Computed values

HSE06 with spin–orbit coupling run on monoclinic Sn(SO3)2 [P21/c], negative charge carriers (e⁻) finished: 300 K Seebeck coefficient when doped to 1e+18 carriers per cubic centimeter = -538 μV/K, 300 K Seebeck coefficient when doped to 1e+19 carriers per cubic centimeter = -341 μV/K, 300 K Seebeck coefficient when doped to 1e+20 carriers per cubic centimeter = -160 μV/K, 300 K Seebeck coefficient when doped to 1e+21 carriers per cubic centimeter = -44 μV/K
r2SCAN with spin–orbit coupling run on tetragonal YbClF [P4/nmm], holes in the valence band (remark: The undoped crystal's own electrons and holes change the coefficient by 10 μV/K or more up to 10¹⁹ per cm³ at 300 K, up to 10²¹ at 600 K and up to 10²¹ at 900 K, and the second set's often at heavier doping and lower temperature too. Those values, of which some even have their sign reversed, hang on the gap, and on giving electrons and holes the same relaxation time. r2SCAN usually makes a gap too narrow. HSE06 gives these bands a gap of 2.61 eV; The holes are so heavy that they may hop rather than move in bands, which the calculation assumes) finished: 300 K Seebeck coefficient when doped to 1e+18 carriers per cubic centimeter = -28 μV/K, 300 K Seebeck coefficient when doped to 1e+19 carriers per cubic centimeter = 796 μV/K, 300 K Seebeck coefficient when doped to 1e+20 carriers per cubic centimeter = 619 μV/K, 300 K Seebeck coefficient when doped to 1e+21 carriers per cubic centimeter = 421 μV/K
HSE06 with spin–orbit coupling run on tetragonal La2Ag2O2SeS [P4mm], negative charge carriers (e⁻) finished: 300 K Seebeck coefficient when doped to 1e+18 carriers per cubic centimeter = -352 μV/K, 300 K Seebeck coefficient when doped to 1e+19 carriers per cubic centimeter = -167 μV/K, 300 K Seebeck coefficient when doped to 1e+20 carriers per cubic centimeter = -49 μV/K
HSE run on trigonal Pr2O2Se [P-3m1], negative charge carriers (e⁻) finished: 300 K Seebeck coefficient when doped to 1e+18 carriers per cubic centimeter = -488 μV/K, 300 K Seebeck coefficient when doped to 1e+19 carriers per cubic centimeter = -293 μV/K, 300 K Seebeck coefficient when doped to 1e+20 carriers per cubic centimeter = -120 μV/K, 300 K Seebeck coefficient when doped to 1e+21 carriers per cubic centimeter = -30 μV/K
HSE06 with spin–orbit coupling run on orthorhombic Ag2GeS3 [Cmc21], negative charge carriers (e⁻) finished: 300 K Seebeck coefficient when doped to 1e+18 carriers per cubic centimeter = -294 μV/K, 300 K Seebeck coefficient when doped to 1e+19 carriers per cubic centimeter = -122 μV/K, 300 K Seebeck coefficient when doped to 1e+20 carriers per cubic centimeter = -33 μV/K
r2SCAN with spin–orbit coupling run on Ba2SnSbAs [P21/m], holes (remark: The undoped crystal's own electrons and holes change the coefficient by 10 μV/K or more up to 10¹⁹ per cm³ at 300 K, up to 10²⁰ at 600 K and up to 10²⁰ at 900 K, and the second set's often at heavier doping and lower temperature too. Those values, of which some even have their sign reversed, hang on the gap, and on giving electrons and holes the same relaxation time. r2SCAN usually makes a gap too narrow. HSE06 gives these bands a gap of 0.28 eV) finished: 300 K Seebeck coefficient when doped to 1e+18 carriers per cubic centimeter = -45 μV/K, 300 K Seebeck coefficient when doped to 1e+19 carriers per cubic centimeter = 222 μV/K, 300 K Seebeck coefficient when doped to 1e+20 carriers per cubic centimeter = 101 μV/K, 300 K Seebeck coefficient when doped to 1e+21 carriers per cubic centimeter = 16 μV/K
HSE06 with spin–orbit coupling run on monoclinic ScV3O9 [C2/c], holes in the valence band (remark: The holes are so heavy that they may hop rather than move in bands, which the calculation assumes) finished: 300 K Seebeck coefficient when doped to 1e+18 carriers per cubic centimeter = 767 μV/K, 300 K Seebeck coefficient when doped to 1e+19 carriers per cubic centimeter = 568 μV/K, 300 K Seebeck coefficient when doped to 1e+20 carriers per cubic centimeter = 369 μV/K, 300 K Seebeck coefficient when doped to 1e+21 carriers per cubic centimeter = 166 μV/K
r2SCAN with spin–orbit coupling run on monoclinic PrP5 [P21/m], holes in the valence band (remark: The undoped crystal's own electrons and holes change the coefficient by 10 μV/K or more up to 10¹⁸ per cm³ at 300 K, up to 10²⁰ at 600 K and up to 10²⁰ at 900 K, and the second set's often at heavier doping and lower temperature too. Those values, of which some even have their sign reversed, hang on the gap, and on giving electrons and holes the same relaxation time. r2SCAN usually makes a gap too narrow. In the DFT code and without spin-orbit coupling, HSE06 gives these bands a gap of 0.53 eV) finished: 300 K Seebeck coefficient when doped to 1e+18 carriers per cubic centimeter = 138 μV/K, 300 K Seebeck coefficient when doped to 1e+19 carriers per cubic centimeter = 263 μV/K, 300 K Seebeck coefficient when doped to 1e+20 carriers per cubic centimeter = 115 μV/K, 300 K Seebeck coefficient when doped to 1e+21 carriers per cubic centimeter = 48 μV/K
HSE06 with spin–orbit coupling run on cubic Ca6Sn2NF [Fm-3m], negative charge carriers (e⁻) finished: 300 K Seebeck coefficient when doped to 1e+18 carriers per cubic centimeter = -348 μV/K, 300 K Seebeck coefficient when doped to 1e+19 carriers per cubic centimeter = -166 μV/K, 300 K Seebeck coefficient when doped to 1e+20 carriers per cubic centimeter = -55 μV/K
HSE06 with spin–orbit coupling run on orthorhombic Sr4MgSi2N6 [Fddd], holes in the valence band finished: 300 K Seebeck coefficient when doped to 1e+18 carriers per cubic centimeter = 675 μV/K, 300 K Seebeck coefficient when doped to 1e+19 carriers per cubic centimeter = 477 μV/K, 300 K Seebeck coefficient when doped to 1e+20 carriers per cubic centimeter = 278 μV/K, 300 K Seebeck coefficient when doped to 1e+21 carriers per cubic centimeter = 81 μV/K
HSE06 with spin–orbit coupling run on Rb3BAs2 [C2/c], electrons finished: 300 K Seebeck coefficient when doped to 1e+18 carriers per cubic centimeter = -400 μV/K, 300 K Seebeck coefficient when doped to 1e+19 carriers per cubic centimeter = -211 μV/K, 300 K Seebeck coefficient when doped to 1e+20 carriers per cubic centimeter = -95 μV/K, 300 K Seebeck coefficient when doped to 1e+21 carriers per cubic centimeter = -38 μV/K
r2SCAN with spin–orbit coupling run on monoclinic Ca2BiScO6 [P21/c], holes in the valence band finished: 300 K Seebeck coefficient when doped to 1e+18 carriers per cubic centimeter = 742 μV/K, 300 K Seebeck coefficient when doped to 1e+19 carriers per cubic centimeter = 544 μV/K, 300 K Seebeck coefficient when doped to 1e+20 carriers per cubic centimeter = 349 μV/K, 300 K Seebeck coefficient when doped to 1e+21 carriers per cubic centimeter = 170 μV/K
r2SCAN with spin–orbit coupling run on ZnInGeAs3 [Cm], electrons (remark: The undoped crystal's own electrons and holes change the coefficient by 10 μV/K or more up to 10¹⁸ per cm³ at 300 K, up to 10¹⁹ at 600 K and up to 10²⁰ at 900 K, and the second set's often at heavier doping and lower temperature too. Those values hang on the gap, and on giving electrons and holes the same relaxation time. r2SCAN usually makes a gap too narrow. HSE06 gives these bands a gap of 0.25 eV) finished: 300 K Seebeck coefficient when doped to 1e+18 carriers per cubic centimeter = -106 μV/K, 300 K Seebeck coefficient when doped to 1e+19 carriers per cubic centimeter = -127 μV/K, 300 K Seebeck coefficient when doped to 1e+20 carriers per cubic centimeter = -59 μV/K
HSE06 with spin–orbit coupling run on monoclinic Ba2LaTaO6 [P21/c], negative charge carriers (e⁻) finished: 300 K Seebeck coefficient when doped to 1e+18 carriers per cubic centimeter = -570 μV/K, 300 K Seebeck coefficient when doped to 1e+19 carriers per cubic centimeter = -374 μV/K, 300 K Seebeck coefficient when doped to 1e+20 carriers per cubic centimeter = -190 μV/K, 300 K Seebeck coefficient when doped to 1e+21 carriers per cubic centimeter = -67 μV/K
HSE06 with spin–orbit coupling run on tetragonal RbK2PdF5 [P4/mbm], holes in the valence band (remark: The holes are so heavy that they may hop rather than move in bands, which the calculation assumes) finished: 300 K Seebeck coefficient when doped to 1e+18 carriers per cubic centimeter = 819 μV/K, 300 K Seebeck coefficient when doped to 1e+19 carriers per cubic centimeter = 620 μV/K, 300 K Seebeck coefficient when doped to 1e+20 carriers per cubic centimeter = 422 μV/K, 300 K Seebeck coefficient when doped to 1e+21 carriers per cubic centimeter = 221 μV/K
r2SCAN with spin–orbit coupling run on hexagonal SrYSi4N7 [P63mc], negative charge carriers (e⁻) finished: 300 K Seebeck coefficient when doped to 1e+18 carriers per cubic centimeter = -398 μV/K, 300 K Seebeck coefficient when doped to 1e+19 carriers per cubic centimeter = -208 μV/K, 300 K Seebeck coefficient when doped to 1e+20 carriers per cubic centimeter = -74 μV/K, 300 K Seebeck coefficient when doped to 1e+21 carriers per cubic centimeter = -33 μV/K
r2SCAN with spin–orbit coupling run on monoclinic KYW2O8, negative charge carriers (e⁻) finished: 300 K Seebeck coefficient when doped to 1e+18 carriers per cubic centimeter = -721 μV/K, 300 K Seebeck coefficient when doped to 1e+19 carriers per cubic centimeter = -523 μV/K, 300 K Seebeck coefficient when doped to 1e+20 carriers per cubic centimeter = -325 μV/K, 300 K Seebeck coefficient when doped to 1e+21 carriers per cubic centimeter = -131 μV/K
r2SCAN with spin–orbit coupling run on orthorhombic Ag2GeTe3 [Cmc21], negative charge carriers (e⁻) (remark: The undoped crystal's own electrons and holes change the coefficient by 10 μV/K or more up to 10¹⁹ per cm³ at 600 K and up to 10²⁰ at 900 K, and the second set's often at heavier doping and lower temperature too. Those values hang on the gap, and on giving electrons and holes the same relaxation time. r2SCAN usually makes a gap too narrow. HSE06 gives these bands a gap of 0.44 eV) finished: 300 K Seebeck coefficient when doped to 1e+18 carriers per cubic centimeter = -194 μV/K, 300 K Seebeck coefficient when doped to 1e+19 carriers per cubic centimeter = -143 μV/K, 300 K Seebeck coefficient when doped to 1e+20 carriers per cubic centimeter = -118 μV/K, 300 K Seebeck coefficient when doped to 1e+21 carriers per cubic centimeter = -43 μV/K
r2SCAN with spin–orbit coupling run on monoclinic LaSiP3 [P21/c], negative charge carriers (e⁻) (remark: The undoped crystal's own electrons and holes change the coefficient by 10 μV/K or more up to 10¹⁸ per cm³ at 900 K, and the second set's often at heavier doping and lower temperature too. Those values hang on the gap, and on giving electrons and holes the same relaxation time. r2SCAN usually makes a gap too narrow. HSE06 gives these bands a gap of 1.27 eV) finished: 300 K Seebeck coefficient when doped to 1e+18 carriers per cubic centimeter = -433 μV/K, 300 K Seebeck coefficient when doped to 1e+19 carriers per cubic centimeter = -244 μV/K, 300 K Seebeck coefficient when doped to 1e+20 carriers per cubic centimeter = -123 μV/K, 300 K Seebeck coefficient when doped to 1e+21 carriers per cubic centimeter = -64 μV/K
HSE06 with spin–orbit coupling run on BaLa2Se4 [I-42d], holes finished: 300 K Seebeck coefficient when doped to 1e+18 carriers per cubic centimeter = 506 μV/K, 300 K Seebeck coefficient when doped to 1e+19 carriers per cubic centimeter = 316 μV/K, 300 K Seebeck coefficient when doped to 1e+20 carriers per cubic centimeter = 174 μV/K, 300 K Seebeck coefficient when doped to 1e+21 carriers per cubic centimeter = 79 μV/K
r2SCAN with spin–orbit coupling run on tetragonal AgMg2AlSe4 [I-42m], negative charge carriers (e⁻) finished: 300 K Seebeck coefficient when doped to 1e+18 carriers per cubic centimeter = -286 μV/K, 300 K Seebeck coefficient when doped to 1e+19 carriers per cubic centimeter = -115 μV/K, 300 K Seebeck coefficient when doped to 1e+20 carriers per cubic centimeter = -30 μV/K
r2SCAN with spin–orbit coupling run on monoclinic Y2Ag2Te3Se [Cm], holes in the valence band (remark: The undoped crystal's own electrons and holes change the coefficient by 10 μV/K or more up to 10¹⁸ per cm³ at 900 K, and the second set's often at heavier doping and lower temperature too. Those values hang on the gap, and on giving electrons and holes the same relaxation time. r2SCAN usually makes a gap too narrow. HSE06 gives these bands a gap of 1.23 eV) finished: 300 K Seebeck coefficient when doped to 1e+18 carriers per cubic centimeter = 371 μV/K, 300 K Seebeck coefficient when doped to 1e+19 carriers per cubic centimeter = 185 μV/K, 300 K Seebeck coefficient when doped to 1e+20 carriers per cubic centimeter = 61 μV/K, 300 K Seebeck coefficient when doped to 1e+21 carriers per cubic centimeter = 38 μV/K
HSE06 with spin–orbit coupling run on greenockite (CdS), negative charge carriers (e⁻) finished: 300 K Seebeck coefficient when doped to 1e+18 carriers per cubic centimeter = -272 μV/K, 300 K Seebeck coefficient when doped to 1e+19 carriers per cubic centimeter = -105 μV/K, 300 K Seebeck coefficient when doped to 1e+20 carriers per cubic centimeter = -28 μV/K
HSE06 with spin–orbit coupling run on orthorhombic VO(AsO4) [Pnma], holes in the valence band finished: 300 K Seebeck coefficient when doped to 1e+18 carriers per cubic centimeter = 719 μV/K, 300 K Seebeck coefficient when doped to 1e+19 carriers per cubic centimeter = 520 μV/K, 300 K Seebeck coefficient when doped to 1e+20 carriers per cubic centimeter = 322 μV/K, 300 K Seebeck coefficient when doped to 1e+21 carriers per cubic centimeter = 128 μV/K
r2SCAN with spin–orbit coupling run on tetragonal ordered Zr0.75Ti0.25O2 [I-42m], holes in the valence band finished: 300 K Seebeck coefficient when doped to 1e+18 carriers per cubic centimeter = 703 μV/K, 300 K Seebeck coefficient when doped to 1e+19 carriers per cubic centimeter = 506 μV/K, 300 K Seebeck coefficient when doped to 1e+20 carriers per cubic centimeter = 315 μV/K, 300 K Seebeck coefficient when doped to 1e+21 carriers per cubic centimeter = 158 μV/K
HSE06 with spin–orbit coupling run on monoclinic LaYO2(O2) [Cm], negative charge carriers (e⁻) finished: 300 K Seebeck coefficient when doped to 1e+18 carriers per cubic centimeter = -593 μV/K, 300 K Seebeck coefficient when doped to 1e+19 carriers per cubic centimeter = -398 μV/K, 300 K Seebeck coefficient when doped to 1e+20 carriers per cubic centimeter = -223 μV/K, 300 K Seebeck coefficient when doped to 1e+21 carriers per cubic centimeter = -105 μV/K
HSE06 with spin–orbit coupling run on monoclinic RbH2PO4·H2O [P21/c], holes in the valence band (remark: The holes are so heavy that they may hop rather than move in bands, which the calculation assumes) finished: 300 K Seebeck coefficient when doped to 1e+18 carriers per cubic centimeter = 798 μV/K, 300 K Seebeck coefficient when doped to 1e+19 carriers per cubic centimeter = 600 μV/K, 300 K Seebeck coefficient when doped to 1e+20 carriers per cubic centimeter = 402 μV/K, 300 K Seebeck coefficient when doped to 1e+21 carriers per cubic centimeter = 204 μV/K
HSE06 with spin–orbit coupling run on tetragonal ordered In0.5Al0.5Sb [I-42d], holes in the valence band finished: 300 K Seebeck coefficient when doped to 1e+18 carriers per cubic centimeter = 418 μV/K, 300 K Seebeck coefficient when doped to 1e+19 carriers per cubic centimeter = 227 μV/K, 300 K Seebeck coefficient when doped to 1e+20 carriers per cubic centimeter = 80 μV/K, 300 K Seebeck coefficient when doped to 1e+21 carriers per cubic centimeter = 25 μV/K
HSE06 with spin–orbit coupling run on trigonal ScAl2F9 [P-3m1], holes in the valence band finished: 300 K Seebeck coefficient when doped to 1e+18 carriers per cubic centimeter = 807 μV/K, 300 K Seebeck coefficient when doped to 1e+19 carriers per cubic centimeter = 609 μV/K, 300 K Seebeck coefficient when doped to 1e+20 carriers per cubic centimeter = 411 μV/K, 300 K Seebeck coefficient when doped to 1e+21 carriers per cubic centimeter = 214 μV/K
r2SCAN with spin–orbit coupling run on triclinic BaSi7P10 [P1], negative charge carriers (e⁻) (remark: The undoped crystal's own electrons and holes change the coefficient by 10 μV/K or more up to 10¹⁸ per cm³ at 900 K, and the second set's often at heavier doping and lower temperature too. Those values hang on the gap, and on giving electrons and holes the same relaxation time. r2SCAN usually makes a gap too narrow. HSE06 gives these bands a gap of 1.38 eV) finished: 300 K Seebeck coefficient when doped to 1e+18 carriers per cubic centimeter = -420 μV/K, 300 K Seebeck coefficient when doped to 1e+19 carriers per cubic centimeter = -234 μV/K, 300 K Seebeck coefficient when doped to 1e+20 carriers per cubic centimeter = -113 μV/K, 300 K Seebeck coefficient when doped to 1e+21 carriers per cubic centimeter = -38 μV/K
r2SCAN with spin–orbit coupling run on monoclinic Na5Hf2F13 [C2/m], holes in the valence band (remark: The holes are so heavy that they may hop rather than move in bands, which the calculation assumes) finished: 300 K Seebeck coefficient when doped to 1e+18 carriers per cubic centimeter = 790 μV/K, 300 K Seebeck coefficient when doped to 1e+19 carriers per cubic centimeter = 592 μV/K, 300 K Seebeck coefficient when doped to 1e+20 carriers per cubic centimeter = 393 μV/K, 300 K Seebeck coefficient when doped to 1e+21 carriers per cubic centimeter = 192 μV/K
HSE06 with spin–orbit coupling run on triclinic RbZnBP2O8 [P-1], negative charge carriers (e⁻) finished: 300 K Seebeck coefficient when doped to 1e+18 carriers per cubic centimeter = -416 μV/K, 300 K Seebeck coefficient when doped to 1e+19 carriers per cubic centimeter = -224 μV/K, 300 K Seebeck coefficient when doped to 1e+20 carriers per cubic centimeter = -75 μV/K